DFT results

Au<sub>3</sub>RbS<sub>2</sub> (P-3m1, no. 164) | r2SCAN+rVV10 | D<sub>calc</sub> 7.76 g/cm3 | energy above the convex hull of competing phases -2 meV per atom | cohesive energy 3.54 eV/atom
MoO<sub>3</sub>·H<sub>2</sub>O (P2<sub>1</sub>/c, no. 14) | r2SCAN+rVV10 | D<sub>calc</sub> 3.76 g/cm3 | energy above the convex hull of competing phases 7 meV per atom | cohesive energy 4.80 eV/atom [measured: H2MoO4 (phase not stated): density 3.112 g/cm³]
CaNiBN (P4/nmm) | r²SCAN | D<sub>calc</sub> 4.40 g/cm3 | energy above the convex hull of competing phases -59 meV per atom | cohesive energy 5.41 eV/atom | DOS at the Fermi level 0.12 per eV per atom [measured: density 4.309 g/cm³ (tetragonal, from X-ray cell)]
Sn<sub>2</sub>Cu<sub>2</sub>La (P4/nmm, no. 129) | r²SCAN | D<sub>calc</sub> 7.78 g/cm3 | energy above the convex hull of competing phases -22 meV per atom | cohesive energy 4.15 eV/atom | DOS at the Fermi level 0.36 per eV per atom